Computed values

1. the reaction Ta(N(CH3)2)5* → Ta(N(CH3)2)4* + N(CH3)2* on Al-terminated Al3Ta(110): RPBE//rev-vdW-DF2 (remark: the reactant is unbound in this method, so this means little) Ea from the adsorbed reactant 1.63 eV
2. amorphous HfO2 with 6.7 OH per nm², C atom (bonded to H, C and N; 0.5 Å below the adsorbate-free surface's top heavy atom) of intact adsorbed imidazole, coverage 0.84 per nm²: r2SCAN ΔSCF on r2SCAN+rVV10 geometries (remark: its lab check passed, but had no case like this; one small patch, and a learned potential made the glass) C 1s BE (vs. E_vac of the adsorbate-free surface, one-point calibration to experiment) 290.54 eV
3. reaction Ti(CH3)2Cp2(g) + 3 [Al(CH3)2Cl]2(g) + 13/2 H2(g) → Al3Ti(s) + 3 Al(CH3)Cl2(g) + 2 CpH(g) + 11 CH4(g): rev-vdW-DF2 (remark: this method missed its lab check, putting depositions too far uphill) reaction energy from total electronic energies -2.68 eV, reaction Gibbs energy at 200 °C with all gaseous species at partial pressures of 1 bar -5.42 eV, reaction Gibbs energy at 300 °C with all gaseous species at partial pressures of 1 bar -6.14 eV, reaction Gibbs energy at 400 °C with all gaseous species at partial pressures of 1 bar -6.81 eV
4. adsorbed BOC(CF₃)(CHC(CF₃)(O)) on Ru(0001): rev-vdW-DF2 nearest surface Ru distance from adsorbate B 2.08 Å, nearest surface Ru distance from adsorbate C 2.14 Å, nearest surface Ru distance from adsorbate O 2.20 Å, intra-adsorbate B–O bond length 1.38 Å, longest O-C bond length in the adsorbate 1.45 Å, maximum C–C bond distance in the adsorbate 1.53 Å
5. NaTl-type LiCd (space group Fd3̄m, No. 227), r2SCAN-optimized geometry: r2SCAN + spin-orbit coupling resistivity–mean free path product, constant-λ approximation 10.2 ×10⁻¹⁶ Ω m²
6. V_O in an Mo(110)/a-Al₂O₃/Mo(110) stack with 6.2 extra O atoms per nm², 3-fold Al-coordinated site in a-Al₂O₃, 8.2 Å from the electrode's outermost plane at interface 1, 8.9×10¹³ cm⁻²: LAK (remark: one site in one model; only metastable here) charge state q(EF = EF,electrode) 0.00 e, Bader electrons gained by the electrode from the defect 0.00
7. V2N (space group P-31m), Co migration by the vacancy mechanism, on V's site, paired with a vacancy of V: r²SCAN QTAIM (Bader) net atomic charge of Co at the saddle point 0.06 e, μ(Co) at the transition state 1.15 Bohr magnetons, V_rel (saddle point) -1.9 Å³, nearest cobalt-nitrogen distance at the transition state 1.93 Å, nearest cobalt-vanadium distance at the transition state 2.34 Å
8. Ni(PF₃)₄(g) + 2 SiCl₄(g) + 4 H₂(g) → NiSi₂(s) + 4 PF₃(g) + 8 HCl(g): r2SCAN+rVV10//rev-vdW-DF2 (remark: this method missed its lab check, putting depositions too far uphill) reaction energy from total electronic energies 7.86 eV, reaction Gibbs energy at 200 °C with all gaseous species at partial pressures of 1 bar 3.77 eV, reaction Gibbs energy at 300 °C with all gaseous species at partial pressures of 1 bar 2.97 eV, reaction Gibbs energy at 400 °C with all gaseous species at partial pressures of 1 bar 2.18 eV
9. amorphous SiOCN with 11 at.% H (Si₄₀O₄₀N₁₈C₁₀H₁₄ model), reaction Si-O + NH3 → Si-NH2 + H-O of one molecule with one Si-O bond, for one representative 1.64 Å Si–O bond, attacked Si coordinated by 4 O, leaving O by 2 Si, Si–O–Si angle 114°: r2SCAN+rVV10 (remark: the glass is a bond-switching model) change in zero-point energy on forming the prereaction complex from the gas-phase molecule and the empty glass 0.17 eV, change in zero-point energy on reaction (from the free molecule and the empty glass) 0.09 eV
10. O vacancy occupied by a single H atom in amorphous In-Ga-Zn-O (In:Ga:Zn = 4:2:3), q = 0, d(H–Zn) = 1.64 Å, d(H–In) = 2.15 Å, d_min(H···O) = 2.78 Å: r²SCAN (remark: a learned potential made the glass) Bader charge of H -0.46 e
11. aqueous half-reaction [Co(OH)(H2O)5]²⁺ + H⁺ + e⁻ ⇌ [Co(H2O)6]²⁺: PBE0-D3(BJ)/SMD//B3LYP-D4 with no outer waters (remark: the same calculation in ωB97M-V/SMD missed its lab check; the method's mean absolute error on like measurements is 0.38 V) standard electrode potential relative to the standard hydrogen electrode (SHE) 2.62 V
12. alpha-aluminum oxide (space group R3̄c, No. 167), Li_Al, most stable configuration of each charge state: HSEsol (remark: not checked against measurements) defect relaxation volume for q = 0 3.5 Å³, strain derivative of the formation energy in charge state 0 under tensile biaxial strain in the (001) plane -149 meV/%, rate of change of the formation energy with uniaxial-stress tensile strain along [100], q = 0, lowest value over orientations -85 meV/%, strain derivative of the defect formation energy for uniaxial stress along [100] (tensile strain positive), charge state 0, maximum over defect orientations -14 meV/%
13. SiO₂(101) (α-cristobalite, single SiOH: 4.9 nm⁻²), surface O atom (bonded to Si, and to Mo of the adsorbate; 0.3 Å below the adsorbate-free surface's top heavy atom) beside the adsorbed product of the step O-Mo(NtBu)2(NMe2)* + H → O-Mo(NtBu)2* + HNMe2 (earlier: Mo(NtBu)2(NMe2)2 binds at O-H and loses NMe2 as HNMe2), surface coverage 0.61 nm⁻²: PBEsol ΔSCF on r2SCAN+rVV10 geometries (remark: its lab check passed, but had no case like this; the product may have lower forms) O 1s BE (vs. E_vac of the adsorbate-free surface, one-point calibration to experiment) 536.58 eV, ΔBE(O 1s) vs. the substrate peak -1.36 eV
14. amorphous oxide with a metal composition of In:Ga:Zn = 2:1:2, O atom (bonded to 3 In and 1 Zn; 3.34 Å from the defect) at interstitial H (charge -1; as a hydroxyl; nearest metals Zn at 2.4 Å, Zn at 2.4 Å, Zn at 2.6 Å, In at 2.9 Å and In at 3.0 Å): HSE06 on r2SCAN geometries (remark: such values missed their lab check; a learned potential made the glass; it may ionize in a larger cell; metals trap two of the electrons, and in HSE06 such forms are almost never as stable as charge +1; includes a lasting rearrangement of the glass) ¹⁷O C_Q -2.31 MHz
15. oxidation by aqueous HO₂⁻ of the Ge–Ge bond in germanium modeled as a GeH₂F–GeH₃ cluster, stepwise oxidative pathway, 1 M etchant, 3 added explicit waters: PBE0-D3(BJ)/SMD//B3LYP-D4 (remark: this method missed its lab check; the change with temperature is unreliable; ωB97M-V's barriers for Ge and SiGe are far above those from measured etch rates) log10 of the reaction rate per bond in 1/s from the Eyring equation at 80 °C with 1 M etchant 1.9
16. low-density amorphous InGaZnO₄ (5.24 g/cm³), O atom (bonded to 3 In and 1 Zn; 3.33 Å from the defect) at an O vacancy (charge 0; the missing O was bonded to 2 In and 1 Ga; nearest metals In at 2.4 Å, In at 2.5 Å, Ga at 3.1 Å, Ga at 3.4 Å and In at 3.5 Å): r²SCAN (remark: not checked against measurements; a learned potential made the glass; with the core hole its sign may differ) initial-state ΔBE(O 1s) vs. the O mean in the defect-free film 0.59 eV, O 1s binding energy shift without final-state effects, relative to the same atom in the absence of the defect 0.13 eV
17. dimolybdenum carbide (space group Pbcn, No. 60), W_Mo: optB86b-vdW on r2SCAN geometries (remark: not checked against measurements) dissolution energy of W with elemental bulk W and Mo as reference states 0.11 eV
18. the gas-phase dissociative ionization e⁻ + AlMe(O2CH) → AlMe + O2CH⁺ (rearranged) + 2 e⁻: ωB97M-V//ωB97X-D3(BJ) (remark: not checked against measurements) thermochemical reaction threshold ΔE(0 K) 11.54 eV
19. amorphous Ga-Zn-O with Ga:Zn = 1:1, Zn atom (neighbours O at 1.88, 1.97 and 2.03 Å; nearest metal Ga at 2.74 Å; 1.54 Å from the defect) at an O vacancy (charge +1; the missing O was bonded to 2 Ga and 1 Zn; nearest metals Zn at 1.5 Å, Ga at 1.8 Å, Ga at 3.0 Å, Ga at 3.1 Å and Ga at 3.3 Å): HSE06 on r2SCAN geometries (remark: a learned potential made the glass; this form is never the stable one in HSE06) site-projected s spin magnetisation (PAW sphere) 0.039 electrons, atomic p spin population (PAW sphere) 0.040 electrons, d component of the site-projected spin magnetisation (PAW sphere) 0.011 electrons
20. a shorted capacitor of tetragonal (P4mm) KNbO3 (001) between Al(001) electrodes, 17 cation planes thick, ending in KO, fcc Al strained to fit the film, abrupt single-domain model: r2SCAN+rVV10 (remark: not checked against measurements; an electrode reconstructed; sensitive to the k-mesh; carriers spilled into the film in r2SCAN+rVV10, so barriers and fields reflect a pinned band edge, not the interface) internal electric field along the film normal (positive along the polarization) -0.8 MV/cm
21. amorphous oxide with a metal composition of In:Ga:Zn = 1:1:2, Ga atom (bonded to 4 O; 3.96 Å from the defect) at interstitial H (charge -1; as H on metal; nearest metals Ga at 1.6 Å, Ga at 2.4 Å, In at 2.4 Å, Zn at 2.5 Å and Zn at 3.2 Å): r²SCAN (remark: not checked against measurements; a learned potential made the glass; usually not the lowest form at this charge; without the cell's charged background, about 0.2 eV higher per unit of positive charge; with the core hole its sign may differ) initial-state ΔBE(Ga 1s) vs. the Ga mean in the defect-free film -0.24 eV, Ga 1s binding energy shift without final-state effects, relative to the same atom in the absence of the defect -0.06 eV
22. gas-phase dissociative electron attachment e⁻ + ZrCl2(OMe)2 → ZrCl(OMe)2⁻ + Cl: ωB97M-V//ωB97X-D3(BJ) (remark: not checked against measurements) thermochemical reaction threshold ΔE(0 K) 4.52 eV
23. dissociative ionization of gaseous GeFBr₂ into GeBr₂ + F⁺ + 2 e⁻ by electron impact: CCSD(T)//ωB97X-D3(BJ) (remark: not checked against measurements) thermochemical reaction threshold ΔE(0 K) 20.59 eV
24. cyclo[C(CH)CHCHCHCH] adsorbed on Rh(111): rev-vdW-DF2 (remark: this method missed its lab check) formation energy relative to CH₄(g) and H₂(g) 5.14 eV